DFT results

With GAM, we obtain for AgCu2GaS4 in Pmn2_1, orthorhombic (remark: doubtful: it includes the strain energy of another functional's geometry) an E_f of -0.2 eV per atom.

Calculations on the P_O defect (site 6 of 8) in Al2TaNbO8 in Cm, monoclinic (12.5% P) with r2SCAN (remark: doubtful: the cells may differ in a second way, such as a distortion that only some of them made, so their differences needn't come from the stated change) yield a calculated width of the largest electronic gap close to EF of 0.457 eV and a calculated E_LUMO − E_HOMO of 0.195 eV.

With PBEsol, we obtain for the (110) face of Ti3NSe in Cmcm, orthorhombic (12.2 Å film) a density of states N(E) averaged over approximately EF ± 0.2 eV of 0.625 states/eV per atom.

With r2SCAN+D3(BJ)-ATM+SOC, we obtain for the (11-20) face of CaHg2 in P6/mmm, hexagonal (7.3 Å film) a surface energy of 1.0 J m-2.

Calculations on the (010) surface of Mn2TiS4 in C2/m (4.9 Å film) with HSE06 (remark: doubtful: the result may owe much to the strain of another method's geometry) yield a largest on-site spin moment of 4.205 Bohr magnetons.

Calculations on Y4HfCN4 in I4/m with PET-OMat-S (machine-learned potential) yield a volume per atom of 14 Å³ per atom.

Calculations on Hf4MoWPb2 in P4/mmm, tetragonal with MN15-L yield a density of states N(E) averaged over approximately EF ± 0.4 eV of 0.476 states/eV per atom.

With PBEsol, we obtain for the P_O defect (next to 2 Ta) in cubic pyrochlore calcium pyrotantalate (1 in 28) a total spin magnetic moment of the cell of 1 Bohr magnetons and a largest on-site spin moment of 0.381 Bohr magnetons.

Calculations on Cd substituting for In (site 2 of 2) in Ti12AgIn3 in P4/mmm (1 in 6) with r2SCAN+SOC yield a density of states N(E) averaged over approximately EF ± 0.4 eV of 1.257 states/eV per atom.

With r2SCAN, we obtain for the I_Cl defect (next to 6 Cs) in Cs3Ag2Cl3Br2 in Fmmm, orthorhombic (1 in 9) a substitution energy of 0.6 eV.

Calculations on NiAlO4 in Pmmm, orthorhombic with r2SCAN yield an E_f of -1.6 eV per atom.

With PBEsol, we obtain for Cd2SnPbAs2Sb2 in C2, monoclinic a density of states N(E) averaged over approximately EF ± 0.4 eV of 0.156 states/eV per atom and a ΔH_mix relative to CdSnAsSb (I212121) and CdPbAsSb (I212121) of -0.063 meV/atom.